Simulation summary

crystal	space group	theory	ε″ (interband, 3 eV)	ε″ (interband, 5 eV)
Y3MgPd2	P4/mmm	r²SCAN	5.2	9.4